First-principles data

formula	system	method	remark	activation barrier from the separately adsorbed reactants [eV]
the reaction HCOOH* + O* → HCOO* + OH* on Mo(321)	-	r2SCAN+rVV10//rev-vdW-DF2	the same calculation in rev-vdW-DF2 missed its lab check	0.24
reaction Ru(dmpd)2* + O* → Ru(dmpd)* + CH3C(CH2)CHC(CH2)(CH3)O* on Ru(10-15)	dmpd: 2,4-dimethylpentadienyl	rev-vdW-DF2	this method missed its lab check; a much lower path may exist; only an estimate, as no saddle converged	2.86